| compound | symmetry | case | method | remark | result | experimental value |
|---|---|---|---|---|---|---|
| HfTa2C3 | I4/mmm | - | DFT (r2SCAN) | - | lattice constant a 3.195 Å; lattice constant c 13.54 Å | - |
| BN | Fmm2 | 2D sheet, 5 layers | non-SCC DFTB+LJ (tight binding) | doubtful: it includes the strain energy of another functional's geometry | cleavage energy 0.64 J/m² | - |
| GaP | R-3m | under +0.75% of biaxial strain in the (0001) plane | optB88-vdW | - | computed widest gap near the Fermi level 0.872 eV; computed gap between filled and empty levels 0.872 eV | GaP (phase not stated): band gap = 2.26 eV (indirect, p-type) |
| Zn3SSeTe | Cm | (010) surface, 6.1 Å film | HSE06@PBE | - | computed smallest direct gap 2.916 eV | - |
| Cu | - | thin film exposing the (111) face, about 10 Å thick, with Ni for the outermost Cu | DFT (r2SCAN) | doubtful | magnetic moment 0.29 μB per atom | - |
| ordered Cd0.5Hg0.5Te | P3m1 | (11-20) facet, 9.2 Å film | PBEsol+D3(BJ) | - | electron affinity 3.80 eV | - |
| MgZn5O6 | R3 | - | PBE0@PBE | - | computed widest gap near the Fermi level 3.614 eV; computed gap between filled and empty levels 3.614 eV | - |
| In3Ga2Al3P8 | Cm | - | PET-OMat-S (machine-learned potential) | - | formation energy -0.41 eV per atom | - |
| CuInO2 | P3m1 | (11-20) facet, 7.0 Å film | DFT (PBEsol) | - | ionization energy 4.68 eV | - |
| Li2SiO3 | Cmc21 | neutral missing silicon atom, 36-atom cell | DFT (r2SCAN) | - | mean outward shift of the defect site's first shell of neighbours -0.144 Å; largest shift of a host atom 0.772 Å | - |
| delafossite AgAlO2 | R-3m | (11-20) facet, 7.3 Å film | DFT (PBE) | - | surface energy 1.15 J/m² | - |
| Na6SbPS8 | P-4 | - | r2SCAN+D3(BJ) | - | electron effective mass 0.65 electron masses | - |
| PtNiGeSi | Pmc21 | (010) facet, 17.9 Å film | DFT (r2SCAN) | - | surface energy 1.95 J/m² | - |
| Au | - | iron at a substitutional site, 1 in 27 | MS2 | doubtful: it includes the strain energy of another functional's geometry | substitution energy 0.41 eV | - |
| Ge5Si2C | P3m1 | (11-20) facet, 9.4 Å film | DFT (PBEsol) | - | ionization energy 4.82 eV | - |
| ZnGeCS | I212121 | selenium substituting for sulfur, 1 in 8 | SevenNet-l3i5 (machine-learned potential) | - | substitution energy 0.49 eV | - |